First-principles data

At the DFT (r2SCAN) level, grain-boundary Ti in fcc Al, S11 (332)[1-10] symmetric tilt boundary (replacing the most tightly squeezed aluminum atom, one solute atom for every 1.12 nm²) (remark: this method missed its lab check; may depend on the cell's size) shows a dopant or impurity segregation energy, bulk Al substitutional site as zero (negative if trapped) of -0.05 eV.